{"formula": "(110)-oriented germanium in which every top surface atom carries one H atom", "case": "etch step (*Ge)(*GeH)2GeF + HF(g) + NH3(g) → (*GeH)2GeF2 + *GeH + NH3(g) (HF breaking the Ge-Ge back bond, with NH3 as the proton's relay), 1.36 nm² cell", "xc": "HSE06-D3(BJ)//r²SCAN+rVV10", "remark": "not checked against measurements", "co-adsorption energy of the two reactant molecules (negative if bound) [eV]": -1.01, "ΔE (separated reactants → separated products) [eV]": 0.13, "energy of reaction from infinitely separated reactants to surface-bound products prior to desorption [eV]": -0.15, "desorption energy of the gas-phase product [eV]": 0.27}